DFT results

formula	system	theory	remark	Si 2p3/2 core-electron binding energy (CEBE) from the adsorbate-free substrate's vacuum level on a scale anchored to one measured line [eV]	Si 2p3/2 BE shift from the substrate signal [eV]
bare (100)-oriented silicon surface with asymmetric dimers in a primitive (2×2) pattern	surface Si atom (bonded to 3 Si, and to Ge of the adsorbate; 0.4 Å below the adsorbate-free surface's top heavy atom) beside reacted GeCl4 (split into Cl2Ge (on Si) and 2 × Cl (on Si)), coverage 0.85 per nm²	HSE06 ΔSCF on r²SCAN+rVV10 geometries	its lab check passed, but had no case like this; other products may be lower	104.27	-0.03